Simulation summary

monoclinic zirconia (space group #14), oxygen-site sulfur (S_{O}), charge +1, spin 1/2, on the O site with 3 Zr at a mean 2.09 Å, about C1 symmetry, nucleus: Zr with 6 O at 2.06 to 2.27 Å and 1 S at 2.45 Å, 2.45 Å from the atom with the most spin | HSE (remark: this charge is never the stable one; the sign means little, as η is near 1) | quadrupole coupling eQVzz/h of ⁹¹Zr 34.9 MHz | field-gradient asymmetry η 0.95
ordered Hf0.5Zr0.5O2 (space group #7), magnesium-vacancy pair (Mg_{Hf}–V_{O}), polar orthorhombic phase, Hf and Zr in alternate (001) planes, charge +1, spin 1/2, on the O site with 2 Hf and 1 Zr at a mean 2.11 Å, about C1 symmetry, nucleus: Zr with 7 O at 2.10 to 2.22 Å, 2.15 Å from the atom with the most spin | HSE (remark: this charge is never the stable one) | quadrupole coupling eQVzz/h of ⁹¹Zr 13.9 MHz | field-gradient asymmetry η 0.28 | net spin on the atom (in its Voronoi cell) -0.012 electrons | net s spin on the atom (in its PAW sphere) -0.003 electrons | net p spin on the atom (in its PAW sphere) -0.001 electrons | net d spin on the atom (in its PAW sphere) -0.010 electrons